Simulation summary

[r2SCAN+rVV10//rev-vdW-DF2] CH₃CH₂CH₃/ScSi(010) (Sc/Si-terminated, axis convention c < a < b) (remark: the same calculation in rev-vdW-DF2 missed its lab check on binding energies; the program warned about an electronic state): harmonic free energy of adsorption at 10 Pa (200 °C) = 0.62 eV, harmonic free energy of adsorption at 10 Pa (300 °C) = 0.86 eV, harmonic free energy of adsorption at 10 Pa (400 °C) = 1.09 eV
[RPBE//rev-vdW-DF2] CH₂CHI(ads) on Rh(111) (remark: the same calculation in rev-vdW-DF2 missed its lab check on binding energies; some starts fell apart, so it may be short-lived): harmonic free energy of adsorption at 10 Pa (200 °C) = 0.51 eV, harmonic free energy of adsorption at 10 Pa (300 °C) = 0.77 eV, harmonic free energy of adsorption at 10 Pa (400 °C) = 1.04 eV
[rev-vdW-DF2] SiBr₃N(CH₃)₂ adsorbate on the Si termination of TiSi(210) (axis convention b < c < a) (remark: this method missed its lab check on binding energies): harmonic free energy of adsorption at 10 Pa (200 °C) = 0.36 eV, harmonic free energy of adsorption at 10 Pa (300 °C) = 0.64 eV, harmonic free energy of adsorption at 10 Pa (400 °C) = 0.92 eV
[r2SCAN+rVV10//rev-vdW-DF2] adsorbed SiF₂I₂ on the Si-terminated (011) facet of IrSi (axes chosen so that b < a < c) (remark: the same calculation in rev-vdW-DF2 missed its lab check on binding energies): harmonic free energy of adsorption at 10 Pa (200 °C) = 0.60 eV, harmonic free energy of adsorption at 10 Pa (300 °C) = 0.86 eV, harmonic free energy of adsorption at 10 Pa (400 °C) = 1.11 eV
[optB88-vdW//rev-vdW-DF2] chd adsorbed on Si-terminated tetragonal WSi2(112), chd: 1,3-cyclohexadiene (remark: the same calculation in rev-vdW-DF2 missed its lab check on binding energies): harmonic free energy of adsorption at 10 Pa (200 °C) = -0.70 eV, harmonic free energy of adsorption at 10 Pa (300 °C) = -0.41 eV, harmonic free energy of adsorption at 10 Pa (400 °C) = -0.13 eV
[optB88-vdW//rev-vdW-DF2] CH3CCH adsorbed on Mo(110) (remark: the same calculation in rev-vdW-DF2 missed its lab check on binding energies): harmonic free energy of adsorption at 10 Pa (200 °C) = -2.58 eV, harmonic free energy of adsorption at 10 Pa (300 °C) = -2.31 eV, harmonic free energy of adsorption at 10 Pa (400 °C) = -2.04 eV
[r2SCAN+rVV10//rev-vdW-DF2] c-C(CHCH₃)CHCHCHCH on IrAl(110) with mixed Al/Ir termination (remark: the same calculation in rev-vdW-DF2 missed its lab check on binding energies): harmonic free energy of adsorption at 10 Pa (200 °C) = -1.35 eV, harmonic free energy of adsorption at 10 Pa (300 °C) = -1.06 eV, harmonic free energy of adsorption at 10 Pa (400 °C) = -0.76 eV
[rev-vdW-DF2] HCOOH adsorbed on Ru(10-11) (remark: this method missed its lab check on binding energies): harmonic free energy of adsorption at 10 Pa (200 °C) = 0.26 eV, harmonic free energy of adsorption at 10 Pa (300 °C) = 0.54 eV, harmonic free energy of adsorption at 10 Pa (400 °C) = 0.81 eV
[rev-vdW-DF2] AlH2(CH3CH(CH3)O) adsorbed on Al-terminated γ-TiAl(110) (remark: this method missed its lab check on binding energies; some starts fell apart, so it may be short-lived): harmonic free energy of adsorption at 10 Pa (200 °C) = -0.94 eV, harmonic free energy of adsorption at 10 Pa (300 °C) = -0.65 eV, harmonic free energy of adsorption at 10 Pa (400 °C) = -0.36 eV
[optB88-vdW//rev-vdW-DF2] SiI₃N(C(CH₃)(NCH₃))(CH₃)* on CoSi(100) (Co/Si termination) (remark: the same calculation in rev-vdW-DF2 missed its lab check on binding energies; a lower, chelated state may have been missed; some starts fell apart, so it may be short-lived): harmonic free energy of adsorption at 10 Pa (200 °C) = -0.31 eV, harmonic free energy of adsorption at 10 Pa (300 °C) = 0.05 eV, harmonic free energy of adsorption at 10 Pa (400 °C) = 0.40 eV
[RPBE//rev-vdW-DF2] I atom adsorbed on the Al-terminated Al₃Ta(110) surface (remark: the same calculation in rev-vdW-DF2 missed its lab check on binding energies): harmonic free energy of adsorption at 10 Pa (200 °C) = -1.52 eV, harmonic free energy of adsorption at 10 Pa (300 °C) = -1.32 eV, harmonic free energy of adsorption at 10 Pa (400 °C) = -1.12 eV
[rev-vdW-DF2] AlI₃(ads) on Cu(111) (remark: this method missed its lab check on binding energies): harmonic free energy of adsorption at 10 Pa (200 °C) = -1.07 eV, harmonic free energy of adsorption at 10 Pa (300 °C) = -0.81 eV, harmonic free energy of adsorption at 10 Pa (400 °C) = -0.56 eV
[rev-vdW-DF2] CH3CHNCH3 adsorbed on Al-terminated θ-CuAl2(001) (remark: this method missed its lab check on binding energies): harmonic free energy of adsorption at 10 Pa (200 °C) = -0.75 eV, harmonic free energy of adsorption at 10 Pa (300 °C) = -0.46 eV, harmonic free energy of adsorption at 10 Pa (400 °C) = -0.18 eV
[r2SCAN+rVV10//rev-vdW-DF2] RhI₃ adsorbed on the Al/Rh termination of RhAl(110) (remark: the same calculation in rev-vdW-DF2 missed its lab check on binding energies; some starts fell apart, so it may be short-lived): harmonic free energy of adsorption at 10 Pa (200 °C) = -5.28 eV, harmonic free energy of adsorption at 10 Pa (300 °C) = -5.00 eV, harmonic free energy of adsorption at 10 Pa (400 °C) = -4.71 eV
[rev-vdW-DF2] CH₃CHNCH₃ adsorbed on the Ni/Si termination of NiSi(111) (remark: this method missed its lab check on binding energies): harmonic free energy of adsorption at 10 Pa (200 °C) = -0.78 eV, harmonic free energy of adsorption at 10 Pa (300 °C) = -0.49 eV, harmonic free energy of adsorption at 10 Pa (400 °C) = -0.20 eV
[r2SCAN+rVV10//rev-vdW-DF2] atomic Cl adsorbed on Si/Ti-terminated C54-TiSi2(131) (axes a < b < c) (remark: the same calculation in rev-vdW-DF2 missed its lab check on binding energies): harmonic free energy of adsorption at 10 Pa (200 °C) = -3.38 eV, harmonic free energy of adsorption at 10 Pa (300 °C) = -3.19 eV, harmonic free energy of adsorption at 10 Pa (400 °C) = -2.99 eV
[r2SCAN+rVV10//rev-vdW-DF2] adsorbed cyclo[CH₂CH₂CH₂CHCH] species on (011)-oriented, silicon-terminated RhSi (isostructural with MnP, axes chosen so that b < a < c) (remark: the same calculation in rev-vdW-DF2 missed its lab check on binding energies): harmonic free energy of adsorption at 10 Pa (200 °C) = 0.17 eV, harmonic free energy of adsorption at 10 Pa (300 °C) = 0.45 eV, harmonic free energy of adsorption at 10 Pa (400 °C) = 0.73 eV
[RPBE//rev-vdW-DF2] AlI₃ adsorbed on the Al/Sc termination of Al₃Sc(111) (remark: the same calculation in rev-vdW-DF2 missed its lab check on binding energies): harmonic free energy of adsorption at 10 Pa (200 °C) = 0.03 eV, harmonic free energy of adsorption at 10 Pa (300 °C) = 0.29 eV, harmonic free energy of adsorption at 10 Pa (400 °C) = 0.55 eV
[optB88-vdW//rev-vdW-DF2] MoO₂Br bound to the silicon-terminated (101̄1) face of hexagonal-phase MoSi₂ (remark: the same calculation in rev-vdW-DF2 missed its lab check on binding energies): harmonic free energy of adsorption at 10 Pa (200 °C) = -3.31 eV, harmonic free energy of adsorption at 10 Pa (300 °C) = -3.01 eV, harmonic free energy of adsorption at 10 Pa (400 °C) = -2.70 eV
[r2SCAN+rVV10//rev-vdW-DF2] CH₃C(CH₃)O adsorbed on the N/Ti termination of TiN(100) (remark: the same calculation in rev-vdW-DF2 missed its lab check on binding energies): harmonic free energy of adsorption at 10 Pa (200 °C) = 0.08 eV, harmonic free energy of adsorption at 10 Pa (300 °C) = 0.37 eV, harmonic free energy of adsorption at 10 Pa (400 °C) = 0.65 eV
[RPBE//rev-vdW-DF2] SiCl₂ on Si-terminated Mo₅Si₃(110) (remark: the same calculation in rev-vdW-DF2 missed its lab check on binding energies): harmonic free energy of adsorption at 10 Pa (200 °C) = -0.52 eV, harmonic free energy of adsorption at 10 Pa (300 °C) = -0.26 eV, harmonic free energy of adsorption at 10 Pa (400 °C) = -0.01 eV
[r2SCAN+rVV10//rev-vdW-DF2] Ru(C6H6)(chd) adsorbed on Al-terminated RuAl(100), chd: 1,3-cyclohexadiene (remark: the same calculation in rev-vdW-DF2 missed its lab check on binding energies): harmonic free energy of adsorption at 10 Pa (200 °C) = 0.66 eV, harmonic free energy of adsorption at 10 Pa (300 °C) = 0.92 eV, harmonic free energy of adsorption at 10 Pa (400 °C) = 1.19 eV
[r2SCAN+rVV10//rev-vdW-DF2] Ti(N(CH₃)₂)4 adsorbed on a (110)-oriented, aluminum-terminated Al₃Ti substrate (remark: the same calculation in rev-vdW-DF2 missed its lab check on binding energies): harmonic free energy of adsorption at 10 Pa (200 °C) = 0.23 eV, harmonic free energy of adsorption at 10 Pa (300 °C) = 0.61 eV, harmonic free energy of adsorption at 10 Pa (400 °C) = 0.99 eV
[RPBE//rev-vdW-DF2] HN(CH₃)₂(ads) on Ir(111) (remark: the same calculation in rev-vdW-DF2 missed its lab check on binding energies): harmonic free energy of adsorption at 10 Pa (200 °C) = 0.80 eV, harmonic free energy of adsorption at 10 Pa (300 °C) = 1.07 eV, harmonic free energy of adsorption at 10 Pa (400 °C) = 1.33 eV
[r2SCAN+rVV10//rev-vdW-DF2] Co(Me-amd)2 adsorbed on Si-terminated CoSi2(111), Me-amd: N,N'-dimethylacetamidinate (remark: the same calculation in rev-vdW-DF2 missed its lab check on binding energies; may be bound too weakly, as this method favours another spin): harmonic free energy of adsorption at 10 Pa (200 °C) = -2.26 eV, harmonic free energy of adsorption at 10 Pa (300 °C) = -1.87 eV, harmonic free energy of adsorption at 10 Pa (400 °C) = -1.48 eV
[r2SCAN+rVV10//rev-vdW-DF2] HF adsorbed on W(110) (remark: the same calculation in rev-vdW-DF2 missed its lab check on binding energies): harmonic free energy of adsorption at 10 Pa (200 °C) = 0.53 eV, harmonic free energy of adsorption at 10 Pa (300 °C) = 0.73 eV, harmonic free energy of adsorption at 10 Pa (400 °C) = 0.92 eV
[rev-vdW-DF2] N₂ adsorbate on Ni-terminated δ-Ni₂Si(100) (lattice axes b < a < c) (remark: this method missed its lab check on binding energies): harmonic free energy of adsorption at 10 Pa (200 °C) = 0.17 eV, harmonic free energy of adsorption at 10 Pa (300 °C) = 0.39 eV, harmonic free energy of adsorption at 10 Pa (400 °C) = 0.60 eV
[r2SCAN+rVV10//rev-vdW-DF2] ring-closed CH₂CH₂CH₂CH₂CH₂ adsorbed on the silicon-terminated (110) face of Mo₃Si (remark: the same calculation in rev-vdW-DF2 missed its lab check on binding energies): harmonic free energy of adsorption at 10 Pa (200 °C) = 0.65 eV, harmonic free energy of adsorption at 10 Pa (300 °C) = 0.88 eV, harmonic free energy of adsorption at 10 Pa (400 °C) = 1.11 eV
[r2SCAN+rVV10//rev-vdW-DF2] CH₂CCCCH₂ on CsCl-type RuSi(110) terminated by both Ru and Si (remark: the same calculation in rev-vdW-DF2 missed its lab check on binding energies): harmonic free energy of adsorption at 10 Pa (200 °C) = -1.28 eV, harmonic free energy of adsorption at 10 Pa (300 °C) = -0.97 eV, harmonic free energy of adsorption at 10 Pa (400 °C) = -0.67 eV
[optB88-vdW//rev-vdW-DF2] SiCl4 adsorbed on Si-terminated NbSi2(10-12) (remark: the same calculation in rev-vdW-DF2 missed its lab check on binding energies): harmonic free energy of adsorption at 10 Pa (200 °C) = 0.66 eV, harmonic free energy of adsorption at 10 Pa (300 °C) = 0.89 eV, harmonic free energy of adsorption at 10 Pa (400 °C) = 1.11 eV
[r2SCAN+rVV10//rev-vdW-DF2] PF₃ on Si-terminated NiSi₂(111) (remark: the same calculation in rev-vdW-DF2 missed its lab check on binding energies): harmonic free energy of adsorption at 10 Pa (200 °C) = 0.80 eV, harmonic free energy of adsorption at 10 Pa (300 °C) = 1.03 eV, harmonic free energy of adsorption at 10 Pa (400 °C) = 1.25 eV
[optB88-vdW//rev-vdW-DF2] HfCl₄ adsorbed on the Hf/N termination of HfN(100) (remark: the same calculation in rev-vdW-DF2 missed its lab check on binding energies; the program warned about an electronic state): harmonic free energy of adsorption at 10 Pa (200 °C) = -3.09 eV, harmonic free energy of adsorption at 10 Pa (300 °C) = -2.80 eV, harmonic free energy of adsorption at 10 Pa (400 °C) = -2.52 eV